Simulation summary

A neutral Li vacancy in Na2LiTaS4 (space group P-42m) (32-atom cell) was studied in r2SCAN, where its mean outward shift of the defect site's first shell of neighbours equals 0.048 Å and its largest shift of a host atom equals 0.048 Å.
Within r2SCAN, the point defect V_Ag^{0} (site 2 of 4) in Ag8Al3 (space group #12) (33-atom supercell) is found to have a mean outward shift of the defect site's first shell of neighbours of -0.050 Å and a largest shift of a host atom of 0.210 Å.
Within r2SCAN+D3(BJ), the point defect V_S^{0} (site 2 of 4) in TiPt3S8 (space group #164) (48-atom supercell) is found to have a mean outward shift of the defect site's first shell of neighbours of 0.015 Å and a largest shift of a host atom of 0.093 Å.
The point defect Al_Co^{0} in Ti2Mn2Co2GaAl (space group #115) (32-atom supercell) was studied in r2SCAN (remark: doubtful), where its mean outward shift of the defect site's first shell of neighbours equals 0.096 Å and its largest shift of a host atom equals 0.127 Å.
The point defect V_Ge^{0} in Sr3PtGa3Ge2 (space group #157) (27-atom supercell) was studied in r2SCAN, where its mean outward shift of the defect site's first shell of neighbours equals 0.000 Å and its largest shift of a host atom equals 0.230 Å.
The point defect S_Te^{0} in Zn4S2SeTe (space group #25) (32-atom supercell) was studied in r2SCAN, where its mean outward shift of the defect site's first shell of neighbours equals -0.216 Å and its largest shift of a host atom equals 0.217 Å.
Within r2SCAN, the point defect V_Ge^{0} (next to 1 Ge, 2 Rh and 2 Ru) in La2Ru3RhGe4 (space group #115) (30-atom supercell) is found to have a mean outward shift of the defect site's first shell of neighbours of -0.054 Å and a largest shift of a host atom of 0.098 Å.
The point defect V_Sb^{0} (4-fold site) in Sr2LaRh4Sb3 (space group #115) (30-atom supercell) was studied in r2SCAN, where its mean outward shift of the defect site's first shell of neighbours equals 0.314 Å and its largest shift of a host atom equals 0.337 Å.
A neutral Se-on-Pb antisite in PbSe2 (space group Pnnm) (24-atom cell) was studied in PBEsol, where its mean outward shift of the defect site's first shell of neighbours equals -0.272 Å and its largest shift of a host atom equals 0.460 Å.
Within r2SCAN, the point defect V_Ba^{0} (next to 6 Se) in Ba3Se2Po (space group #164) (24-atom supercell) is found to have a mean outward shift of the defect site's first shell of neighbours of 0.155 Å and a largest shift of a host atom of 0.210 Å.
The point defect V_N^{0} (site 4 of 5) in Nb5WCN5 (space group #8) (36-atom supercell) was studied in r2SCAN, where its mean outward shift of the defect site's first shell of neighbours equals 0.001 Å and its largest shift of a host atom equals 0.043 Å.
The point defect V_Si^{0} in cubic barium disilicide (48-atom supercell) was studied in r2SCAN, where its mean outward shift of the defect site's first shell of neighbours equals 0.079 Å and its largest shift of a host atom equals 0.577 Å.
Within r2SCAN+D3(BJ), the point defect Ta_Pt^{0} (site 1 of 2) in TaSnPt2Se8 (space group #6) (24-atom supercell) is found to have a mean outward shift of the defect site's first shell of neighbours of 0.073 Å and a largest shift of a host atom of 0.223 Å.
The point defect v_Ti^{0} (site 1 of 4) in Ti9VSi6 (space group #149) (32-atom supercell) was studied in r2SCAN, where its mean outward shift of the defect site's first shell of neighbours equals -0.059 Å and its largest shift of a host atom equals 0.131 Å.
The point defect Sn_Hf^{0} (site 1 of 4) in Hf4SnSe9Te (space group #8) (30-atom supercell) was studied in r2SCAN+D3(BJ), where its mean outward shift of the defect site's first shell of neighbours equals 0.051 Å and its largest shift of a host atom equals 0.080 Å.
The point defect Ir_Si^{0} in TiIrSi (space group #62) (24-atom supercell) was studied in r2SCAN, where its mean outward shift of the defect site's first shell of neighbours equals 0.001 Å and its largest shift of a host atom equals 0.175 Å.
The point defect Se_S^{0} (next to 2 Cd and 2 Mg) in MgCdSSe (space group #8) (36-atom supercell) was studied in HSE06, where its mean outward shift of the defect site's first shell of neighbours equals 0.088 Å and its largest shift of a host atom equals 0.110 Å.
Within r2SCAN, the point defect V_Ni^{0} in Pd3NiSe4 (space group #84) (32-atom supercell) is found to have a mean outward shift of the defect site's first shell of neighbours of -0.010 Å and a largest shift of a host atom of 0.056 Å.
Within r2SCAN, the point defect V_Ti^{0} in MgTi2Rh3 (space group #123) (24-atom supercell) is found to have a mean outward shift of the defect site's first shell of neighbours of 0.004 Å and a largest shift of a host atom of 0.084 Å.
The point defect As_Ga^{0} (site 2 of 2) in ordered Ga0.375Al0.625As (space group #8) (64-atom supercell) was studied in r2SCAN, where its mean outward shift of the defect site's first shell of neighbours equals 0.142 Å and its largest shift of a host atom equals 0.166 Å.
Within r2SCAN+D3(BJ), the point defect V_Pt^{0} (site 3 of 3) in HfPt3Se6Te2 (space group #156) (36-atom supercell) is found to have a mean outward shift of the defect site's first shell of neighbours of 0.093 Å and a largest shift of a host atom of 0.251 Å.
Within r2SCAN, the point defect V_N^{0} (site 1 of 8) in ScGa5Al2N8 (space group #8) (32-atom supercell) is found to have a mean outward shift of the defect site's first shell of neighbours of -0.051 Å and a largest shift of a host atom of 0.118 Å.
Within r2SCAN, the point defect V_Sb^{0} (site 2 of 3) in Ga7As2Sb5 (space group #119) (28-atom supercell) is found to have a mean outward shift of the defect site's first shell of neighbours of -0.271 Å and a largest shift of a host atom of 0.277 Å.
The point defect Sc_Fe^{0} in ScMnFe4 (space group #216) (24-atom supercell) was studied in r2SCAN, where its mean outward shift of the defect site's first shell of neighbours equals 0.093 Å and its largest shift of a host atom equals 0.115 Å.